Simulation summary

We ran r2SCAN on a 2D sheet of ordered W0.5Mo0.5Te2 and found that its calculated band gap is 1.12 eV.